Crystal & System & Theory & Remark & Result \\
\hline
a shorted capacitor of polar (Pca21) ZrO2 (111) between N-ended VN(111) electrodes & 6 cation planes thick, rock-salt VN strained to fit the film, abrupt single-domain model, polarization counted from cubic fluorite & r2SCAN+rVV10 & the same calculation in HSE06 missed its lab check; the electrode is strained by up to 6.5%; an electrode reconstructed & electron barrier Φ$_e$ at the interface with negative bound polarization charge 1.12 eV; n-type Schottky barrier with polarisation pointing towards the interface 1.48 eV; φ$_{Bp}$ at the interface where P points from the electrode into the film 3.29 eV; hole Schottky barrier height with polarization pointing toward the interface 2.93 eV \\
elementary step H$_2$* + O* ⟶ OH* + H* on O-precovered Ru(10-15) at 8.9 O per nm² & 1.35 nm² cell & harmonic transition-state theory on rev-vdW-DF2 & this method missed its lab check on clean surfaces' barriers; the layer rearranges into a higher form than its reference, and a lower one may exist; the search may have missed a lower arrangement of the layer & log10(k$_f$/s⁻¹) at 200 °C, per site at unit coverages 8.9; log10(k$_f$/s⁻¹) at 300 °C, per site at unit coverages 9.5; log10(k$_f$/s⁻¹) at 400 °C, per site at unit coverages 9.9; log10 of the reverse reaction rate per site in s⁻¹ at unit coverages and 300 °C 3.0 \\
gas-phase dissociation Mg(NEt2)(OH) → Mg(OH) + NEt2 & - & r2SCAN-D4//ωB97X-D3(BJ) & not checked against measurements & bond strength (BDE, 0 K) 2.72 eV \\
interstitial O$_2$ in a-InGaZnO with In:Ga:Zn = 2:3:1 & at a site beside a void where it rests at charge 0 as a triplet O2 molecule, with O bonded to no metal, and O bonded to no metal & HSE06 (relaxed in HSE06) & a learned potential made the glass; not checked against measurements, and a related check on crystals missed; one site in one model & effective electron–electron correlation energy U -0.02 eV \\